Computed values

Calculations on trigonal Ga₂InPAs₂ (P3m1, No. 156) with HSE06 yield a computed band-gap energy of 0.88 eV.